| Crystal | Symmetry | Method | Result |
|---|---|---|---|
| orthorhombic TaTiO₄ | No. 35 | r2SCAN+U | VB1–VB2 splitting in the spin channel of the VBM 0.42 eV |
| trigonal NpNaKBr₆ | No. 163 | r2SCAN+rVV10 | ab-plane hole mass 30 m₀; mh* along c 4.7 m₀ |
| rhombohedral IrBa₃KO₆ | No. 167 | DFT (r2SCAN) | dE_g/dP -16.0 meV/GPa; theoretical volumetric deformation potential of the energy gap 1.27 eV; theoretical dE_g^dir/d ln V 1.16 eV; logarithmic derivative of the magnetic moment with respect to volume 0.14; bulk modulus B 79.7 GPa |
| tetragonal ScPrGe | No. 139 | DFT (r2SCAN) | interband part of Im ε(ω) at a photon energy of 0.5 eV 18; interband part of Im ε(ω) at a photon energy of 0.75 eV 15; interband part of Im ε(ω) at a photon energy of 1 eV 18; interband part of Im ε(ω) at a photon energy of 1.25 eV 15; interband part of Im ε(ω) at a photon energy of 1.5 eV 19; interband part of Im ε(ω) at a photon energy of 2 eV 18 |
| Mg2Au2In | P4/mbm | DFT (r2SCAN) | PDOS(EF) of gold 5d orbitals per eV per atom of Au 0.045; PDOS(EF) of indium 5s orbitals per eV per atom of In 0.086; PDOS(EF) of indium 5p orbitals per eV per atom of In 0.45 |
| rhombohedral Cu₃SrS₃ | No. 148 | DFT (r2SCAN) | elastic constant C15 -8.5 GPa |
| Sc4AuGaC2 | P-6m2 | DFT (r2SCAN) | N(EF) including spin-orbit coupling 0.43 per eV per atom |
| trigonal Fe₂YSr₃O₉ | No. 164 | hybrid DFT (HSE06) | theoretical VBM–CBM gap 0.00 eV |
| orthorhombic Al₅Cu₂Sr | No. 71 | DFT (r2SCAN) | distance between the nearest copper and aluminum atoms 2.37 angstrom; distance between the nearest strontium and copper atoms 3.23 angstrom |
| monoclinic CuBiO₂ | No. 12 | DFT (r2SCAN) | K0 53 GPa |
| Mg6Ir2Cu | P-3m1 | DFT (r2SCAN) | mean net atomic charge of Mg from Bader analysis 1.52 e; mean net atomic charge of Ir from Bader analysis -4.01 e; mean net atomic charge of Cu from Bader analysis -1.11 e |
| monoclinic Sc₆GeS₃ | No. 11 | DFT (r2SCAN) | EFG tensor eigenvalue Vzz for Ge -6.40 ×10²¹ V/m²; EFG asymmetry (Ge) 0.45; magnitude of the Ge quadrupole coupling constant 30.4 MHz; highest-frequency Ge NQR line 4.98 MHz |
| orthorhombic Cu₆HfY | No. 25 | DFT (r2SCAN) | elastic constant C11 182 GPa; elastic constant C12 97.0 GPa; elastic constant C13 113 GPa; elastic constant C22 137 GPa; elastic constant C23 78.3 GPa; elastic constant C33 147 GPa |
| monoclinic ZnCd₅Br₁₂ | No. 12 | r2SCAN+rVV10 | distance between the nearest zinc and bromine atoms 2.64 angstrom; distance between the nearest cadmium and bromine atoms 2.77 angstrom |
| monoclinic W₂AlMnO₈ | No. 7 | r2SCAN+U | energy above the ground-state hull 66 meV atom⁻¹; density ρ 7.47 g cm⁻³ |
| Hf2NiRh5 | Pbam | DFT (r2SCAN) | density of states at the Fermi level 0.69 per eV per atom |